DFT results

HfB2 (0001) (P6/mmm)/AlN (0001)A (P6_3mc) interface | r2SCAN+rVV10 with HSE06 band edges (remark: this method failed a lab check: a barrier's change between two metals on one substrate) | Schottky barrier height for electrons 2.70 eV | Schottky barrier height for holes 2.95 eV
MoSi2 (001) (I4/mmm)/In2Si2O7 (110) (C2/m) interface, coincidence cell 2 | r2SCAN+rVV10 with HSE06 band edges (remark: this method failed a lab check: a barrier's change between two metals on one substrate) | Schottky barrier height for electrons 0.374 eV | Schottky barrier height for holes 4.40 eV
P6322 Ni3N(0001) on I4/mmm Sr2TiO4(001) | r2SCAN+rVV10 with HSE06 band edges (remark: this method failed a lab check: a barrier's change between two metals on one substrate) | Schottky barrier height for electrons 0.405 eV | Schottky barrier height for holes 3.13 eV
Mg (10-11) (P6_3/mmc)/CaGa2As2 (10-14) (R-3m) interface | r2SCAN+rVV10 with HSE06 band edges (remark: this method failed a lab check: a barrier's change between two metals on one substrate) | Schottky barrier height for electrons 0.708 eV | Schottky barrier height for holes -0.305 eV